With GGA-PBEsol, we obtain for Ag4TeO5 (space group P-1) (+2% biaxial strain in the (010) plane) an energy relative to the unstrained cell of 2.365 meV/atom and a mean in-plane stress, positive in tension of 1.533 GPa. Calculations on ordered SnS$_{0.5}$Se$_{1.5}$ (space group Pm, No. 6) (uniaxially strained by +2.4% along [001], zero transverse strain) with PBE+D3(BJ) yield an energy relative to the unstrained cell of 4.317 meV/atom and a uniaxial stress, positive in tension of 2.441 GPa. With EAM (force field), we obtain for FePtNi (space group P3m1, No. 156) (under biaxial strain of -1% in the (0001) plane) an energy relative to the unstrained cell of 2.584 meV/atom and a mean in-plane stress, positive in tension of -3.478 GPa. With PET-OMat-S (machine-learned potential), we obtain for NiTi2S2Se2 (space group Cm) (-3% uniaxial strain along [100], other dimensions held) an energy relative to the unstrained cell of 7.344 meV/atom and a uniaxial stress, positive in tension of -4.714 GPa. Calculations on ordered HfSSe$_{0.5}$Te$_{0.5}$ (space group P3m1, No. 156) (+2.4% biaxial strain in (0001), no Poisson relaxation) with PBE+D3(BJ) yield an energy relative to the unstrained cell of 11.28 meV/atom and a mean in-plane stress, positive in tension of 3.316 GPa. With GGA-PBE, we obtain for ordered Ge$_{0.8125}$Si$_{0.1875}$ (space group Cm, No. 8) (uniaxial strain ε = -0.5% along [010]) an energy relative to the unstrained cell of 0.234 meV/atom and a uniaxial stress, positive in tension of -0.619 GPa. With GGA-PBE, we obtain for ordered In$_{0.25}$Ga$_{0.75}$N (space group Cm, No. 8) (under biaxial strain of +3% in the (100) plane) an energy relative to the unstrained cell of 22.57 meV/atom and a mean in-plane stress, positive in tension of 8.835 GPa. With MACE-MPA-0 (machine-learned potential), we obtain for an isolated sheet of HfNbSeSTe$_2$ (uniaxially strained in-plane by +4.8%, normal to a shortest lattice vector) an energy relative to the unstrained cell of 12.74 meV/atom and a uniaxial stress, positive in tension of 2.113 N/m. Calculations on ordered Zr$_{0.5}$Ti$_{0.5}$O$_2$ (space group Pmn2$_1$, No. 31) (under biaxial strain of -1.5% in the (001) plane) with PET-OMat-S (machine-learned potential) yield an energy relative to the unstrained cell of 4.777 meV/atom and a mean in-plane stress, positive in tension of -4.370 GPa. Calculations on CuAlTi$_2$O$_6$ (space group R3, No. 146) (-2.25% biaxial strain in (0001), no Poisson relaxation) with rigid-ion Morse (force field) yield an energy relative to the unstrained cell of 16.07 meV/atom and a mean in-plane stress, positive in tension of -12.77 GPa. Calculations on ordered GaP$_{0.2}$As$_{0.8}$ (space group I$\bar{4}$, No. 82) (under biaxial strain of +1.5% in the (001) plane) with GFN1-xTB (tight binding) yield an energy relative to the unstrained cell of 2.775 meV/atom and a mean in-plane stress, positive in tension of 1.238 GPa. With GGA-PBEsol, we obtain for GeSi$_2$O$_6$ (space group C222, No. 21) (under biaxial strain of -1% in the (100) plane) an energy relative to the unstrained cell of 1.720 meV/atom and a mean in-plane stress, positive in tension of -1.671 GPa.